Computed values

With HSE06 with spin-orbit coupling, we obtain for PbGeTeSe (R3m) a relative weight of the Rashba component in the HSE06 valence-band-edge spin texture of 100 %.
Calculations on CsPbF3 (Amm2) with HSE06 with spin-orbit coupling yield a relative weight of the Rashba component in the HSE06 valence-band-edge spin texture of 100 %.
Calculations on TlBaPbBiAsF5 (P3m1) with HSE06 with spin-orbit coupling yield a relative weight of the Rashba component in the HSE06 valence-band-edge spin texture of 100 %.
With HSE06 with spin-orbit coupling, we obtain for PbC2NH8I2Br (P1) a relative weight of the Rashba component in the HSE06 valence-band-edge spin texture of 63 %.
Calculations on Bi(OH)Te·2H2O (Cm) with HSE06 with spin-orbit coupling yield a relative weight of the Rashba component in the HSE06 valence-band-edge spin texture of 55 %.
Calculations on Bi2WO6 (Aea2) with HSE06 with spin-orbit coupling yield a relative weight of the Rashba component in the HSE06 valence-band-edge spin texture of 7 %.
Calculations on TlPb2BiAsF5 (P3m1) with HSE06 with spin-orbit coupling yield a relative weight of the Rashba component in the HSE06 valence-band-edge spin texture of 100 %.
Calculations on ordered Sn0.5Ge0.5Te0.5S0.5 (R3m) with HSE06 with spin-orbit coupling yield a relative weight of the Rashba component in the HSE06 valence-band-edge spin texture of 100 %.
With HSE06 with spin-orbit coupling, we obtain for Bi2O2(TeO3) (Cm) a relative weight of the Rashba component in the HSE06 valence-band-edge spin texture of 64 %.